Relaxed structures from a DFT study of these cases:
- bulk polar (Pca21) Hf0.5Zr0.5O2; ordered alloy, stress-free
- bulk bcc W; stress-free
- a shorted capacitor of polar (Pca21) Hf0.5Zr0.5O2 (001) between W(110) electrodes; 8 cation planes thick, ordered alloy, bcc W strained to fit the film, abrupt single-domain model

They can include metastable forms, forms that only their symmetry keeps from distorting, and reference structures, such as a clean host or a free molecule. Many lattices were held, and may come from another functional. Learned potentials proposed many of the starting structures, and made any amorphous part.

A periodic stack of film and electrode (1 H, 24 Hf, 96 O, 55 W and 24 Zr atoms), relaxed in r2SCAN+rVV10 with its third lattice vector free:
200
Lattice="5.2453 0 0 0.0046 15.1053 0 -0.3479 3.6223 31.7629" pbc="T T T"
Zr 2.53 7.553 0.023
Hf 5.108 10.035 0.081
O 3.378 0.941 0.644
O 0.75 6.626 0.591
O 3.387 11.005 0.642
O 0.756 1.556 0.75
O 3.437 5.976 0.762
O 0.816 11.632 0.804
O 1.408 8.996 1.112
O 4.015 13.611 1.132
O 4.003 3.532 1.172
O 1.357 4.043 1.169
O 4.042 8.621 1.209
O 1.378 14.1 1.151
Hf 0.164 2.616 2.48
Zr 2.789 4.927 2.511
Hf 0.164 7.612 2.464
Zr 2.768 10.025 2.481
Hf 0.167 12.718 2.486
Zr 2.781 15.065 2.456
O 1.93 6.67 3.128
O 4.552 0.925 3.178
O 1.932 1.656 3.175
O 4.562 5.949 3.205
O 4.543 11.001 3.16
O 1.917 11.715 3.199
O 3.868 3.58 3.737
O 1.217 3.992 3.733
O 3.842 8.634 3.715
O 1.193 9.015 3.684
O 3.85 13.674 3.704
O 1.216 14.078 3.715
Zr 2.449 2.606 5.032
Hf 5.077 4.948 5.024
Zr 2.455 7.643 5.002
Hf 5.07 9.989 4.992
Zr 2.454 12.688 5.017
Hf 5.072 15.028 5.002
O 3.306 0.884 5.671
O 0.672 1.63 5.693
O 3.304 5.92 5.663
O 0.683 6.663 5.687
O 3.315 10.958 5.664
O 0.677 11.696 5.687
O 1.381 9.029 6.24
O 4.018 3.58 6.268
O 1.375 3.993 6.266
O 4.026 8.613 6.252
O 4.026 13.65 6.252
O 1.376 14.065 6.252
Hf 0.166 2.626 7.539
Zr 2.789 4.971 7.547
Hf 0.175 7.666 7.53
Zr 2.797 9.997 7.536
Hf 0.17 12.689 7.527
Zr 2.792 15.031 7.539
O 1.942 1.665 8.174
O 4.574 5.948 8.199
O 1.942 6.704 8.183
O 4.569 10.976 8.209
O 1.945 11.731 8.168
O 4.57 16.014 8.205
O 3.87 3.589 8.789
O 1.224 4.003 8.788
O 3.875 8.616 8.791
O 1.23 9.039 8.793
O 3.87 13.651 8.78
O 1.226 14.066 8.78
Hf 5.075 15.014 10.047
Zr 2.454 2.614 10.057
Hf 5.075 4.961 10.056
Zr 2.452 7.656 10.076
Hf 5.07 9.978 10.065
Zr 2.455 12.671 10.058
O 0.665 1.639 10.7
O 3.292 5.908 10.683
O 0.669 6.684 10.721
O 3.294 10.931 10.695
O 0.664 11.711 10.697
O 3.299 15.976 10.688
O 4.012 3.579 11.31
O 1.373 3.997 11.305
O 4.014 8.601 11.333
O 1.367 9.037 11.344
O 4.018 13.638 11.304
O 1.371 14.061 11.304
Hf 0.169 2.618 12.548
Zr 2.794 4.97 12.581
Hf 0.186 7.659 12.597
Zr 2.811 9.996 12.609
Hf 0.174 12.674 12.563
Zr 2.798 15.015 12.569
O 1.942 1.661 13.172
O 4.612 5.894 13.181
O 1.979 6.731 13.186
O 4.617 10.921 13.193
O 1.977 11.765 13.151
O 4.583 15.992 13.202
O 3.885 3.552 13.843
O 1.24 3.988 13.821
O 3.879 13.624 13.826
O 1.229 14.072 13.834
O 3.91 8.583 13.873
O 1.263 9.048 13.91
Zr 2.437 2.55 15.064
Hf 5.064 4.911 15.053
Zr 2.452 7.662 15.131
Hf 5.063 9.984 15.12
Zr 2.414 12.712 15.083
Hf 5.044 15.016 15.073
O 3.304 5.884 15.599
O 0.654 6.687 15.636
O 3.252 10.929 15.565
O 0.648 11.738 15.612
O 3.238 15.906 15.629
O 0.629 16.731 15.723
O 1.347 3.89 16.345
O 3.947 3.599 16.417
O 3.945 8.682 16.418
O 3.981 13.604 16.379
O 1.272 14.122 16.403
O 1.305 8.969 16.556
Hf 0.028 7.521 17.533
Hf 0.126 2.647 17.572
Zr 2.707 4.945 17.571
Zr 2.764 10.151 17.557
Hf 0.178 12.704 17.57
Zr 2.831 14.846 17.652
O 4.751 10.825 17.922
O 2.132 12.081 17.878
O 0.774 5.687 17.997
O 3.353 6.823 18.025
O 4.14 16.286 18.083
O 1.5 16.381 18.467
W 0.741 5.367 19.996
W 3.219 6.829 20.044
W 4.909 10.82 19.987
W 2.139 12.303 19.973
W 1.348 2.666 20.142
W 4.083 16.389 20.129
W 3.668 4.016 20.171
W 4.464 13.638 20.164
W 1.548 15.004 20.158
W 0.278 8.169 20.307
W 2.599 9.511 20.301
W -0.204 3.348 22.314
W 2.173 4.729 22.302
W 4.555 6.077 22.328
W 1.192 10.261 22.35
W 3.577 11.596 22.316
W 0.708 12.931 22.294
W 3.08 14.321 22.312
W 0.242 15.712 22.329
W 2.635 17.07 22.339
W 1.682 7.418 22.352
W 4.058 8.844 22.364
W 3.586 4.025 24.525
W 0.723 5.387 24.526
W 3.118 6.773 24.521
W 0.251 8.164 24.531
W 2.613 9.533 24.546
W -0.242 10.902 24.545
W 2.162 12.281 24.526
W 4.545 13.652 24.519
W 1.674 15.017 24.533
W 4.063 16.395 24.548
W 1.211 17.763 24.531
W 2.136 4.7 26.724
W 4.545 6.086 26.701
W 1.67 7.449 26.715
W 0.719 12.978 26.692
W 3.102 14.326 26.738
W -0.249 3.346 26.783
W 4.038 8.843 26.76
W 1.199 10.216 26.764
W 3.565 11.558 26.773
W 0.253 15.746 26.773
W 2.628 17.084 26.764
H 0.478 12.211 28.412
W 3.061 6.668 28.811
W 0.295 8.165 28.818
W 1.775 14.971 28.811
W 3.543 4.108 28.868
W 4.559 13.718 28.892
W 0.633 5.384 28.991
W 2.632 9.421 29.021
W 2.211 12.104 29.017
W 4.063 16.297 29.043
W 1.186 17.873 28.986
W 4.888 10.662 29.062
O 0.996 13.636 30.24
O 3.006 17.822 30.348
O 3.818 12.384 30.378
O 0.319 6.962 30.51
O 2.928 7.857 30.527
O 0.229 17.003 30.594
Zr 2.05 6.232 31.701
Hf 4.686 8.536 31.69
Zr 2.08 16.292 31.693
Hf 4.719 18.674 31.725
